Calculated properties

LiGaTe2, (11-20) film, about 11 Å thick (on the ordered crystal's own axes), with Se for the outermost Te | DFT-PBE | conduction band minimum below the vacuum level 4.49 eV
(11-20) Al1 Ga1 In1 P3 surface in P3m1, 7.9 Å slab | WC | conduction band minimum below the vacuum level 4.11 eV